clean GaP(110) surface, neutral N atom on P's site, cell cross-section 1.25 nm² parallel to the surface / r²SCAN+rVV10 / Bader charge of the N atom (in the top atomic layer): -1.54 e / Bader charge of the N atom (in the second atomic layer): -1.54 e / Bader charge of the N atom (in the third atomic layer): -1.52 e / Bader charge of the N atom (in the fourth atomic layer): -1.52 e / Bader charge of the N atom (in the sixth atomic layer): -1.52 e